Formula  Space group  Functional  Result
Y3Te2Se  No. 139  r2SCAN+rVV10  shortest Y–Se bond length 2.73 Å; shortest Y–Te bond length 3.02 Å
Zr3(AsO4)4(O2)2  No. 2  r²SCAN  smallest oxygen–oxygen separation d_min 1.20 Å; shortest As–O bond length 1.66 Å; shortest Zr–O bond length 2.00 Å
Sr4CrN4  No. 62  r²SCAN  shortest Cr–N bond length 1.69 Å; shortest Sr–N bond length 2.41 Å
Li3NiFe3O8  No. 166  r2SCAN+U  shortest Ni–O bond length 1.88 Å; shortest Fe–O bond length 2.02 Å; shortest Li–O bond length 2.12 Å
Cu2SnTe3  No. 44  r2SCAN+rVV10  shortest Cu–Te bond length 2.55 Å; shortest Sn–Te bond length 2.78 Å
Sr4GeTeI2  P2/m  r2SCAN+rVV10  shortest Sr–Ge bond length 3.02 Å; shortest Sr–Te bond length 3.28 Å; shortest Sr–I bond length 3.46 Å
SnP4O11  No. 2  r²SCAN  shortest P–O bond length 1.45 Å; shortest Sn–O bond length 2.23 Å
Fr6I2Cl3  No. 12  r2SCAN+rVV10  shortest Fr–Cl bond length 3.54 Å; shortest Fr–I bond length 3.86 Å
Y2CoNiZn  No. 44  r²SCAN  shortest Co–Ni bond length 2.32 Å; shortest Ni–Zn bond length 2.59 Å; shortest Y–Ni bond length 2.78 Å
CaCd2P2  No. 164  r²SCAN  shortest Cd–P bond length 2.62 Å; shortest Ca–P bond length 3.00 Å
Mg3ZrPd4  No. 123  r²SCAN  shortest Mg–Pd bond length 2.73 Å; shortest Zr–Pd bond length 2.89 Å
Sc3Ni8Ga  No. 160  r²SCAN  smallest nickel–nickel separation d_min 2.38 Å; shortest Ni–Ga bond length 2.70 Å; shortest Sc–Ni bond length 2.72 Å